formula & symmetry & theory & result \\
\hline
CuInZrTe₂Se & Cmcm & r2SCAN+rVV10 & occupation n_3d per Cu atom 9.7; normalized first moment of the occupied Cu 3d projected density of states about EF -2.92 eV; occupation n_5s per In atom 1.8; normalized first moment of the occupied In 5s projected density of states about EF -3.87 eV; occupation n_5p per In atom 1.1; occupation n_4d per Zr atom 2.9 \\
GdMoO₄Br & P-1 & r2SCAN & occupation n_5d per Gd atom 1.1; centre of gravity of the occupied Gd 5d states with respect to the top of the valence band -3.81 eV; occupation n_4f per Gd atom 7.1; centre of gravity of the occupied Gd 4f states with respect to the top of the valence band -3.95 eV; occupation n_4d per Mo atom 3.4; centre of gravity of the occupied Mo 4d states with respect to the top of the valence band -5.41 eV \\